DFT results

crystal & space group & case & method & remark & result \\
\hline
CoSi2 & Fm-3m & cleavage through a sheet of S on Si sites in the (111) plane, fluorite-type structure, 2.05 S per nm² or 1 per 4 primitive cells of the plane, neutral cell, cut between atomic planes 1.53 Å apart, with Si outermost on both sides & RPBE on rescaled r2SCAN geometries & not checked against measurements & change in the relaxed work of separation per S atom (its segregation energy from the crystal to the new surface, negative if it embrittles) -1.80 eV; relative change in the relaxed work of separation (from the pure crystal's) -21.8 %; relaxed work of separation (both faces together) 2.05 J/m² \\
cubic Ir & Fm3̄m & cleavage along a (111) plane doped with S at Ir sites, 3.91 S atoms/nm² (1 per 4 primitive surface cells), charge-neutral supercell, cleaved between atomic layers 2.22 Å apart & PBEsol on rescaled r2SCAN geometries & the same calculation in r2SCAN missed its lab check & change in the relaxed work of separation per S atom (its segregation energy from the crystal to the new surface, negative if it embrittles) -2.21 eV; relative change in the relaxed work of separation (from the pure crystal's) -26.2 % \\